1. CdReO4Br (C2/m, No. 12): DFT-r2SCAN energy separation between the two highest valence bands 0.29 eV
2. YPdAl4Ge2 (R-3m): DFT-r2SCAN E_form -0.61 eV per atom
3. C9H13FN6O3 (P-1, No. 2): r²SCAN+rVV10 mean Bader effective charge Q_B of C 0.87 e, mean Bader effective charge Q_B of H 0.36 e, mean Bader effective charge Q_B of O -1.27 e, mean Bader effective charge Q_B of N -1.34 e, mean Bader effective charge Q_B of F -0.68 e
4. Ce3CuSnS7 (P6_3, No. 173): DFT-r2SCAN stiffness matrix element C11 107 GPa, stiffness matrix element C12 33.1 GPa, stiffness matrix element C13 47.8 GPa, stiffness matrix element C33 50.9 GPa, stiffness matrix element C44 33.0 GPa